Simulation summary

crystal  space group  theory  remark  formation energy [eV per atom]  experiment
IrGeSe  P21  rev-vdW-DF2  doubtful: it includes the strain energy of another functional's geometry  -0.39  -
CaF2  Pnma  DFT (PBEsol)  -  -3.92  CaF2 (Fm-3m): formation enthalpy = -290.3 kcal/mol
Cu₂ZrF₈  I422  r2SCAN+D3(BJ)-ATM  -  -2.80  -
Rb₂KRhCl₆  P-3m1  PET-OMat-S+D3(BJ) (machine-learned potential)  -  -1.71  -
RuRh3  Pm-3m  hybrid DFT (HSE06)  doubtful: it includes the strain energy of another functional's geometry  0.06  -
K₂SnSeTe  P2₁/m  PET-OMat-S (machine-learned potential)  -  -0.85  -
Cd₂HgTe₃  Pmn2₁  DFT (r2SCAN)  -  -0.44  -
CuSbSe  Pmn2₁  PET-MAD-S 1.6 (machine-learned potential)  -  -0.08  -
Cd₃HgZnS₅  R3m  hybrid DFT (HSE06)  -  -0.69  -
Hf₂ZrNi₄Ge₂Si₂  Imm2  AM05  doubtful: it includes the strain energy of another functional's geometry  -0.88  -
MgZn₂O₃  Cc  DFT (r2SCAN)  -  -2.03  -
BaIr₂B₂  I4/mmm  DFT (r2SCAN)  -  -0.61  -
ZnCdW₂Se₈  P2  DFT (PBEsol)  -  -0.18  -
Hf4NbC5  I4/m  PET-OMat-S (machine-learned potential)  -  -0.93  -
Ba₃SrNi₂O₈  Amm2  DFT (PBEsol)  -  -1.99  -
Co₂Ni₄Al₉  R3  DFT (PBEsol)  -  -0.58  -
LaCu₂SnSb  P4/nmm  DFT (PBEsol)  -  -0.56  -
Cd₅Sn₃S₈  Pmm2  PET-OMat-S (machine-learned potential)  -  -0.47  -
MgAg₂Cu  I4/mmm  TM  doubtful: it includes the strain energy of another functional's geometry  -0.04  -
Zn₂GeSe₄  I-42d  hybrid DFT (HSE06)  -  -0.51  -
Mg4FeRh5  P4/mmm  MACE-MPA-0 (machine-learned potential)  -  -0.41  -
SbTaO₄  Cmc2₁  DFT (PBEsol)  -  -2.28  -
Ti₈InPbSn₂  Imm2  PET-OMAD-S (machine-learned potential)  -  -0.28  -
Ni₅GeS₂  I4/mmm  SevenNet-l3i5 (machine-learned potential)  doubtful: it includes the strain energy of another functional's geometry  -0.34  -